compound  symmetry  functional  remark  result
MgScZr  No. 107  DFT (PBEsol)  -  bulk modulus 61 GPa
scandium tantalate  No. 4  DFT (PBEsol)  without LO-TO splitting  ω_max(Γ) 814 cm-1